BaSr2Sc4O9 [R-3m] by DFT (PBEsol) => compression modulus 128 GPa
SiGe3C4 [P-43m] by DFT (r2SCAN) => cell volume per atom 11.5 Å^3/atom
ordered WS$_{0.5}$TeSe$_{0.5}$ [Cm] by r²SCAN+rVV10 => E$_{form}$ -0.39 eV/atom
Cs3KH4 [Pm-3m] by r²SCAN+D3(BJ) => calculated energy gap 1.89 eV
ordered In$_{0.5}$Ga$_{0.25}$Al$_{0.25}$Se [C2], (001) in-plane biaxial strain of +1.5% by PET-MAD-S 1.6 (machine-learned potential) (remark: doubtful: it relaxed to a cell whose proportions differ from the given one's by over 8%) => cell volume per atom 28.7 Å^3/atom
Ga$_{6}$SSe$_{5}$ [P3m1], +1.6% strain applied along the [1-100] axis by r²SCAN+D3(BJ) (remark: without LO-TO splitting) => highest-frequency Γ mode without LO–TO splitting 327 cm-1
HfPtSe$_{6}$Sn [R3], (0001) in-plane biaxial strain of +2.4% by vdW-DF3-opt2 => total energy per atom referenced to zero strain 8.128 meV/atom, avg. in-plane stress (+ = tension) 2.307 GPa
3R-WS2 [R3m], -2.4% uniaxial strain along [1-100] by optB88-vdW => lowest zone-center optical phonon frequency (negative if imaginary) 289.4 cm-1
B$_{3}$NP$_{2}$ [P3m1] by DFT (r2SCAN) => density ρ 3.074 g/cm^3, average nearest-neighbor distance 1.767 angstrom, unit cell dimension a 3.030 angstrom, c 14.73 angstrom, average of the 4 shortest interatomic distances from the N site 1.753 angstrom
Cd5MgSe3Te3 [P3m1] by hybrid DFT (HSE06) => electron effective mass 0.12 m0
Ti3Nb3Ir2 [R32] by DFT (PBEsol) => cell volume per atom 15.9 Å^3/atom
Ti2CN [P-3m1] by DFT (PBEsol) => phonon-limited in-plane resistivity ρ$_{ab}$ at 300 K 19.01 μΩ cm, c-axis ρ$_{e}$-ph at 300 K 33.98 μΩ cm, e-ph coupling constant 0.424, electronic mean free path at T = 300 K 7.892 nm